DFT results

amorphous InGaZnO4, Zn atom (with a share of the trapped electrons; neighbours O at 2.01, 2.09, 2.30 and 2.31 Å; nearest metal Ga at 2.40 Å; 1.72 Å from the defect) at an O vacancy holding one H (charge -1; as H on metal; the missing O was bonded to 1 In, 1 Ga and 1 Zn; nearest metals Ga at 1.7 Å, Zn at 1.7 Å, In at 2.4 Å, Ga at 2.6 Å and In at 2.9 Å) / LAK ΔSCF on r²SCAN geometries (remark: not checked against measurements; a learned potential made the glass; it may ionize in a larger cell; metals trap two of the electrons, and in HSE06 such forms are almost never as stable as charge +1; without the cell's charged background, about 0.2 eV higher per unit of positive charge) / Zn 2p core-level binding energy shift relative to the Zn average in the defect-free film -0.30 eV